formula, space group, lab value, functional, atomisation energy per atom calculated with diffusion QMC [eV atom⁻¹]
β-selenious anhydride, -, -, diffusion Monte Carlo on cohesion (with LDA's fixed nodes), 3.26
monoclinic zirconium(IV) oxide, -, "cohesive energy 7.59 eV per atom (atomization enthalpy at 298 K, from measured heats, thermochemical cycle)", diffusion Monte Carlo on cohesion (with LDA's fixed nodes), 7.73
high-temperature cubic perchlorate of potash, -, -, diffusion Monte Carlo on cohesion (with LDA's fixed nodes), 2.75
1T-zirconium disulphide, "P-3m1, No. 164", cohesive energy 5.98 eV per atom (heats of formation), diffusion Monte Carlo on cohesion (with LDA's fixed nodes), 5.70
cubic dicalcium silicide, -, -, diffusion Monte Carlo on cohesion (with LDA's fixed nodes), 3.26
CdI2-type magnesium diiodide, -, cohesive energy 2.52 eV per atom (heats of formation), diffusion Monte Carlo on cohesion (with LDA's fixed nodes), 2.70
seleninyl difluoride, "Ama2, No. 40", -, diffusion Monte Carlo on cohesion (with LDA's fixed nodes), 3.13
distorted antiperovskite Ca3AsN, -, -, diffusion Monte Carlo on cohesion (with LDA's fixed nodes), 3.86
Be11B2C5, "P3m1, No. 156", -, diffusion Monte Carlo on cohesion (with LDA's fixed nodes), 5.04
magnesium scandium selenide spinel, -, -, diffusion Monte Carlo on cohesion (with LDA's fixed nodes), 4.61
AsSeBr, "P3m1, No. 156", -, diffusion Monte Carlo on cohesion (with LDA's fixed nodes), 2.50
Sc3SbSe6, C2/m, -, diffusion Monte Carlo on cohesion (with LDA's fixed nodes), 4.45
KHI2, "I4/mcm, No. 140", -, diffusion Monte Carlo on cohesion (with LDA's fixed nodes), 2.31
LiSb3O4Br2, "Amm2, No. 38", -, diffusion Monte Carlo on cohesion (with LDA's fixed nodes), 3.68
Cs2Li2ZrSe4, "C222, No. 21", -, diffusion Monte Carlo on cohesion (with LDA's fixed nodes), 3.91
chlorine oxytrifluoride, "Cm, No. 8", -, diffusion Monte Carlo on cohesion (with LDA's fixed nodes), 1.54
dolomite CaMg(CO3)2, R-3, -, diffusion Monte Carlo on cohesion (with LDA's fixed nodes), 5.85
iodine(VII) fluoride, "Aea2, No. 41", -, diffusion Monte Carlo on cohesion (with LDA's fixed nodes), 2.24
orthorhombic barium silicide, "Pnma, No. 62", -, diffusion Monte Carlo on cohesion (with LDA's fixed nodes), 4.16
icosahedral boron arsenide (B6As), -, -, diffusion Monte Carlo on cohesion (with LDA's fixed nodes), 5.81
ClO2F, P212121, -, diffusion Monte Carlo on cohesion (with LDA's fixed nodes), 1.95
beryllium aluminium oxide, "Pnma, No. 62", -, diffusion Monte Carlo on cohesion (with LDA's fixed nodes), 6.39
Na3LaI3Br3, "R3, No. 146", -, diffusion Monte Carlo on cohesion (with LDA's fixed nodes), 3.35
Sc2SeS2, Immm, -, diffusion Monte Carlo on cohesion (with LDA's fixed nodes), 5.29